DFT results

Within r2SCAN, Zr3MoAu2 (P4/mmm, no. 123) is found to have a density of 10.86 g/cm³, a mean distance to the nearest neighbour of 2.912 Å, a lattice constant a of 3.354 Å, a lattice constant c of 10.38 Å and a mean distance from the Au site to its 14 nearest neighbours of 3.162 Å.
HfGeS2 (R-3m, no. 166) was studied in r2SCAN, where its density equals 5.890 g/cm³, its mean distance to the nearest neighbour equals 2.567 Å, its lattice constant a equals 3.493 Å, its lattice constant c equals 25.23 Å and its mean distance from the Ge site to its 2 nearest neighbours equals 2.677 Å.
Within PBEsol, ScAlN2 (R-3m) is found to have a density of 4.252 g/cm³, a mean distance to the nearest neighbour of 2.121 Å, a lattice constant a of 3.024 Å, a lattice constant c of 29.56 Å and a mean distance from the Al site to its 6 nearest neighbours of 2.087 Å.
Within r2SCAN, K2ZrTaO6 (Fm-3m, no. 225) is found to have a density of 5.429 g/cm³, a mean distance to the nearest neighbour of 2.179 Å, a lattice constant a of 8.174 Å and a mean distance from the Zr site to its 6 nearest neighbours of 2.099 Å.